Simulation summary

N at the Σ5 (210)[001] symmetric tilt grain boundary in fcc Cu, one solute atom per 0.86 nm² / r²SCAN (remark: not checked against measurements) / segregation energy to the free surface from an interstitial site in bulk copper, solute left where cleavage leaves it (negative if bound) -1.16 eV
H at the CSL interface of Cu(111) with two graphene layers, one solute atom per 0.66 nm², matched at 12:13 surface cells, rotated by 16.1°, graphene strained by -1.5% and -1.5% / r²SCAN+rVV10 (remark: not checked against measurements; an idealized interface, with no sites tried inside the graphene) / E_seg,FS (interstitial site in bulk Cu, solute on the Cu fracture surface, negative if favourable) -0.77 eV
N at the coincidence interface of Cu(111) with N-terminated WC-type TaN(0001), one solute atom per 0.66 nm², matched at 4:3 surface cells, rotated by 30°, TaN strained by -0.6% and -0.6% / r²SCAN (remark: not checked against measurements; an idealized interface, with no sites tried inside the TaN; the fracture surfaces are metastable) / E_seg,FS (interstitial site in bulk Cu, solute on the Cu fracture surface, negative if favourable) -0.68 eV
oxygen at the coincidence-lattice interface between the (111) face of Cu and the (0001) face of Ti, Γ = 1/0.66 atoms/nm², 4:3 interface supercell, twisted by 30°, Ti lattice strained -0.6% and -0.6% / r²SCAN (remark: not checked against measurements; an idealized interface, with no sites tried inside the Ti; the conductor would break within itself first) / free-surface segregation energy from an interstitial site in bulk Cu (negative if bound) (solute on the Ti fracture surface) -6.06 eV
Cu(111)/Si-terminated 3C-SiC(111) coincidence interface containing H, areal solute density 1/0.72 nm⁻², commensurate 13:9 surface cells, θ = 13.9°, ε(SiC) = -1.4%, -1.4% / r²SCAN (remark: not checked against measurements; an idealized interface, with no sites tried inside the SiC; the conductor would break within itself first) / E_seg,FS (interstitial site in bulk Cu, solute on the Cu fracture surface, negative if favourable) -0.76 eV
Cu(111)/bcc Ta(110) CSL heterointerface containing O, Γ = 1/0.78 atoms/nm², 14:10 interface supercell, twisted by 10.2°, Ta lattice strained 3.1% and -2.7% / r²SCAN (remark: not checked against measurements; an idealized interface, with no sites tried inside the Ta; the conductor would break within itself first) / E_seg,FS (interstitial site in bulk Cu, solute on the Cu fracture surface, negative if favourable) -1.87 eV
O at the Cu(111)/h-BN interface (coherent, 2 BN layers), areal solute density 1/0.66 nm⁻², commensurate 1:1 surface cells, θ = 0°, ε(BN) = 0.7%, 0.7% / r²SCAN+rVV10 (remark: not checked against measurements; an idealized interface, with no sites tried inside the BN; includes a transfer of charge that parted faces wouldn't have) / free-surface segregation energy (interstitial, bulk Cu reference, solute on the BN fracture face, negative = binding) 1.17 eV